Calculated properties

formula  symmetry  case  theory  remark  CBM effective mass [m_0]  lab value
Al3O6Y  C2/m  -  vdW-DF  -  0.41  -
CMnOSi  Cm  -  revTPSS  -  1.25  -
Pb3ZrTi2O9  Pmm2  +3% biaxial strain in the (010) plane, other dimensions held  r2SCAN  doubtful  1.34  -
Al2LuO6Sc  Imm2  -  mBJ  -  2.53  -
GaIn2O6Sc  P-6m2  -  PBEsol  -  0.24  -
Al3AsGa2P4  R3m  -  LDA  -  0.33  -
Al2Bi2Ga2S9  Pbam  -  mBJ  -  0.41  -
GeSi7  Amm2  -  GFN1-xTB (tight binding)  doubtful: the gap is so narrow that the bands may be inverted  0.29  -
CsCu2Br3  Cmcm  -  r2SCAN  -  0.35  -
double perovskite barium yttrium niobate  -  ε_biax = +1.5% in the (001) plane  PBEsol  doubtful  0.69  -
AuSbV2O7  C2  +1.5% biaxial strain in the (001) plane  LDA+U  doubtful  1.94  -
IrP3  Im-3  on the lattice of IrAs3  PBEsol  doubtful: the gap is so narrow that the bands may be inverted  0.88  -
alpha-trigermanium tetranitride  -  ε_biax = -1% in the (0001) plane  PBEsol  -  0.26  -
S3TeZn4  Cm  external pressure of 6 GPa  PBE  -  0.17  -
3C-carborundum  -  ε_biax = +1.5% in the (001) plane  PBE  -  0.30  unstrained SiC (zincblende, F-43m): electron mass 0.31 m_e
AlGa2P3  I-4m2  -  r2SCAN  doubtful  0.37  -